First-principles data

| formula | space group | case | functional | result |
|---|---|---|---|---|
| Cu3NiTe2Se2 | Cmm2 | - | revTPSS | density of states within about 0.4 eV of the Fermi energy 0.742 states/eV per atom |
| ordered AlAs0.5Sb0.5 | Cm | - | HSE12s | density of states within about 0.4 eV of the Fermi energy 0.251 states/eV per atom |
| CrRhPtPd | P4mm | vanadium at the chromium position, 1-in-8 replacement | r²SCAN | density of states within about 0.4 eV of the Fermi energy 0.799 states/eV per atom; electron spin polarization in an energy window around EF 1.92 %; total spin moment per cell 2.53 Bohr magnetons; largest atomic spin magnetic moment 2.761 Bohr magnetons |
| HfZr6In | P-6m2 | - | r2SCAN-L | density of states within about 0.4 eV of the Fermi energy 0.988 states/eV per atom |